DFT results

hybrid DFT (HSE06) gives NdBN (Cmcm) (remark: 4f levels left out) a theoretical E_g of 0.00 eV. DFT (r2SCAN) gives ordered Mg0.75Zn0.25Au (#229) a theoretical E_g of 0.00 eV.